Computed values

According to r2SCAN+rVV10, monoclinic MoBr₄ (molybdenum tetrabromide) [C2/m] ([001] axis strained uniaxially by +0.8%) has a V/N of 27.2 Å³ per atom.
According to MACE-MPA-0 (machine-learned potential), orthorhombic Ag₆InNi₂ [Immm] has a V/N of 16.8 Å³ per atom.